HgZn2S3 (R3m), Al substituting for Zn (site 1 of 2), 1 in 8
functional: MACE-MPA-0+D3(BJ) (machine-learned potential)
ΔE_sub: -0.49 eV

Al4Cu3Pt2 (P2/m, No. 10), Pd atom occupying a Cu lattice site (Pd(Cu)) (next to 5 Al, 2 Cu and 3 Pt), 1 of 12 replaced
functional: DFT (LDA)
remark: doubtful: it includes the strain energy of another functional's geometry
ΔE_sub: -1.15 eV

In3AuNi2Y3 (P31m, No. 157), Sc atom occupying an Y lattice site (Sc(Y)), 1 of 9 replaced
functional: WC
remark: doubtful: it includes the strain energy of another functional's geometry
ΔE_sub: 0.32 eV

Ti4Mo3Al9 (P4/mmm), V substituting for Ti (site 2 of 3), 1 in 8
functional: MACE-MPA-0 (machine-learned potential)
ΔE_sub: 0.57 eV

ordered WSe1.5Te0.5 (Pmm2, No. 25), Cl atom occupying a Te lattice site (Cl(Te)), 1 of 4 replaced
functional: r2SCAN+rVV10
ΔE_sub: 0.02 eV

Ga3In3S2Te4 (Cm, No. 8), Zn atom occupying a Ga lattice site (Zn(Ga)) (site 2 of 3), 1 of 9 replaced
functional: rVV10
ΔE_sub: 0.54 eV

SnAuSb (R3, No. 146), Pt atom occupying an Au lattice site (Pt(Au)) (site 1 of 3), 1 of 12 replaced
functional: r2SCAN+SOC
ΔE_sub: -0.78 eV

AlAsSiS, In atom occupying an Al lattice site (In(Al)) in a sheet, 1 of 12 replaced
functional: GAM
remark: doubtful: it includes the strain energy of another functional's geometry
ΔE_sub: -0.10 eV